- tetragonal BaSiN₂ (I4̄2d), +0.8% biaxial strain in the (110) plane: r2SCAN meta-GGA E_strained − E_unstrained 0.909 meV/atom, mean biaxial stress (tension positive) 1.248 GPa
- chalcopyrite ZnSnAs2 (I-42d), -2.4% uniaxial strain along [001]: vdW-DF2 E_strained − E_unstrained 2.381 meV/atom, σ (uniaxial, tension positive) -1.069 GPa
- monoclinic Zn₄AsPN₆ (Cm), +2% biaxial strain in the (010) plane, other dimensions held: PBEsol+D3(BJ) E_strained − E_unstrained 11.08 meV/atom, mean biaxial stress (tension positive) 7.927 GPa
- AgAlO2 (P63/mmc), +1.5% biaxial strain in the (11-20) plane: DFT (PBEsol) E_strained − E_unstrained 6.348 meV/atom, mean biaxial stress (tension positive) 6.012 GPa
- Al4P3As (I-42m), +2.4% uniaxial strain along [001]: r2SCAN meta-GGA E_strained − E_unstrained 3.512 meV/atom, σ (uniaxial, tension positive) 2.292 GPa
- zinc-blende AlP (F-43m), -0.8% biaxial strain in the (111) plane: DFT (PBEsol) E_strained − E_unstrained 1.561 meV/atom, mean biaxial stress (tension positive) -1.530 GPa
- MgGeO₃ ilmenite, +1% uniaxial strain along [0001]: rigid-ion Morse (force field) E_strained − E_unstrained 0.839 meV/atom, σ (uniaxial, tension positive) 2.696 GPa
- CdI2-type SiS2 (P-3m1), +2.25% uniaxial strain along [11-20], other dimensions held: PBEsol+D3 E_strained − E_unstrained 4.992 meV/atom, σ (uniaxial, tension positive) 4.355 GPa
- chalcopyrite AgGaS2 (I-42d), +0.75% uniaxial strain along [001]: r2SCAN meta-GGA E_strained − E_unstrained 0.124 meV/atom, σ (uniaxial, tension positive) 0.246 GPa
- γ-CsPbI₃ (Pnma), +0.5% biaxial strain in the (001) plane: DFT (PBEsol) E_strained − E_unstrained 0.159 meV/atom, mean biaxial stress (tension positive) 0.114 GPa
- bct Si (I4/mmm), -0.75% uniaxial strain along [001]: SCC-DFTB (tight binding) E_strained − E_unstrained 0.579 meV/atom, σ (uniaxial, tension positive) -1.150 GPa
- Mg3N2 (P63/mmc), -2.25% biaxial strain in the (0001) plane, other dimensions held: DFT (PBEsol) E_strained − E_unstrained 12.73 meV/atom, mean biaxial stress (tension positive) -7.619 GPa
- monoclinic potassium thallium indium bromide (KTl₂InBr₄) (P2/m), -0.8% biaxial strain in the (100) plane: r2SCAN meta-GGA E_strained − E_unstrained 0.219 meV/atom, mean biaxial stress (tension positive) -0.120 GPa
- tetragonal Pt₂Cu₅Ni intermetallic (I4/mmm), +2% biaxial strain in the (100) plane: DFT (PBEsol) E_strained − E_unstrained 9.735 meV/atom, mean biaxial stress (tension positive) 6.323 GPa
- AuAg3 (I4/mmm), -3% biaxial strain in the (001) plane: MACE-MPA-0 (machine-learned potential) E_strained − E_unstrained 9.126 meV/atom, mean biaxial stress (tension positive) -2.994 GPa
- monoclinic barium lanthanum niobium oxide (Ba₂LaNbO₆) (C2/m), +2% uniaxial strain along [010]: vdW-DF-C09 E_strained − E_unstrained 2.822 meV/atom, σ (uniaxial, tension positive) 2.786 GPa